Simulation summary

Sc2FeIr2CoAl2 (space group P-4m2) by MACE-MPA-0 (machine-learned potential) -> bulk modulus 158 GPa